{"formula": "RuO2", "sg": "P42/mnm", "case": "+1% biaxial strain in the (110) plane", "experiment": "unstrained RuO2 (P42/mnm): resistivity 40 μΩ cm (298 K)", "xc": "r2SCAN", "electrical resistivity at 300 K [μΩ-cm]": 32}